With r2SCAN+rVV10, we obtain for a CsCaAs(101̄1) slab (P6₃/mmc) a surface energy of 0.11 J/m².

With r2SCAN, we obtain for a Cs₂Pt₃AgTl₄(0001) slab (P6/mmm) a surface energy of 0.02 J/m².

Calculations on the (010) surface of CsIrGe (Cmcm) with r2SCAN yield a surface energy of 0.04 J/m².

Calculations on a Sr₃Pd₂As₂(001) slab (Immm) with r2SCAN yield a surface energy of 0.45 J/m².

With r2SCAN+rVV10, we obtain for a La₂Th₅Si₁₂(0001) slab (P6/mmm) a surface energy of 0.56 J/m².

With PBE, we obtain for an IrBe₂B₂(114) slab (I4/mmm) a surface energy of 0.77 J/m².

With r2SCAN+rVV10, we obtain for a HfZrReCu(331) slab (F4̄3m) a surface energy of 2.41 J/m².

Calculations on a cubic antiperovskite Ca₃SiO(100) slab with r2SCAN yield a surface energy of 1.04 J/m².